Task: estimate the DFT-r2SCAN result for Sr3LaNi8 [#160].
Answer: mean density of states in a window of roughly ±0.4 eV centred on EF 0.728 states/eV per atom